Computed values

compound & space group & system & method & remark & result \\
\hline
Mn15CrO24 & R-3, #148 & - & r²SCAN+U & - & calculated band gap Eg 0.14 eV \\
FeIn2O4(OH) & P3m1 & - & r2SCAN meta-GGA & - & net magnetic moment μ 0.00 μB/atom \\
PbThF6 & Pc, #7 & - & r²SCAN+rVV10 & - & V/N 13.7 Å^3/atom \\
BaRhF7 & P-1, #2 & - & r2SCAN meta-GGA & the magnetic order is undecided & maximum local magnetic moment 0.98 μB; magnetisation μ0M 0.00 T; energetic preference for ferromagnetism over the lowest-lying alternative ordering -1 meV per magnetic atom \\
Ca2FeP2 & Ibam, #72 & - & DFT (PBE) & - & maximum local magnetic moment 2.59 μB; magnetisation μ0M 0.00 T; magnitude of the spin polarization at the Fermi level 0.0 %; energetic preference for ferromagnetism over the lowest-lying alternative ordering -31 meV per magnetic atom \\
Ba2AuAsF2 & P6_3/mmc, #194 & - & HSE06 hybrid DFT & - & calculated smallest direct band-gap energy Eg,dir 0.08 eV; density 6.76 g/cc; energy above the convex hull of competing phases 52 meV per atom \\
CaCo3Cu2As3 & Cmcm, #63 & - & r²SCAN+rVV10 & - & maximum local magnetic moment 1.10 μB; magnetisation μ0M 0.00 T; magnitude of the spin polarization at the Fermi level 0.0 % \\
LaCo4Zn & P-6m2 & - & r2SCAN meta-GGA & - & maximum local magnetic moment 1.73 μB; magnetisation μ0M 0.71 T; magnitude of the spin polarization at the Fermi level 59 %; energetic preference for ferromagnetism over the lowest-lying alternative ordering 8 meV per magnetic atom \\
La5Pb3Se & P6_3/mcm, #193 & - & r2SCAN meta-GGA & - & net magnetic moment μ 0.11 μB/atom \\
MnTeO3 & Pnma, #62 & - & r2SCAN meta-GGA & - & maximum local magnetic moment 4.19 μB; magnetisation μ0M 0.00 T; energetic preference for ferromagnetism over the lowest-lying alternative ordering -33 meV per magnetic atom \\
Na2CdGe2S6 & Cc, #9 & - & r²SCANh & - & net magnetic moment μ 0.00 μB/atom \\
GeMo2Si3N8 & P3m1, #156 & gap: HSE06, wavelength: 589, thickness: 500 & r²SCAN with independent particles and HSE06's gap, where absorption reaches 1 per μm & by direct transitions alone, 0.67 eV above the indirect gap & E(α = 1 μm⁻¹) 2.41 eV \\